DFT results

## GaAl3As3Sb in P3m1
r2SCAN meta-GGA results
length of lattice vector a: 4.089 angstrom
cell length c: 13.50 angstrom

## La3Rh7Au2 in C2/m, neutral lanthanum-on-gold antisite (La_Au), calculated in a cell of 36 atoms
r²SCAN+SOC results
N(E) within ~0.4 eV of E_F: 0.660 states/eV per atom

## VTaO4 in P2/c, neutral V vacancy, 24-atom cell
r2SCAN meta-GGA results
mean radial displacement of the defect's first coordination shell (positive outward): 0.159 angstrom
displacement d_max of the most displaced host atom: 0.250 angstrom

## TaVAl6 in P4/mmm
mBEEF results
E_f: -0.34 eV atom⁻¹

## Am4As3P in Pm-3m
HSE06 hybrid DFT results
net magnetic moment μ: 3.00 μ_B/atom

## Zr2Ti5NiSi8 in Pm
DFT (PBEsol) results
N(E) within ~0.4 eV of E_F: 0.538 states/eV per atom

## Cd5S3Se2 in Immm, substitutional chlorine on the sulfur site (Cl_S) (site 1 of 2), substituted fraction x = 1/9
r²SCAN+SOC results
remark: doubtful: it includes the strain energy of another functional's geometry
substitutional energy: -0.57 eV

## MgZnSn in Cmc2_1, substitutional cadmium on the zinc site (Cd_Zn), substituted fraction x = 1/8
HSE06 hybrid DFT results
N(E) within ~0.4 eV of E_F: 0.208 states/eV per atom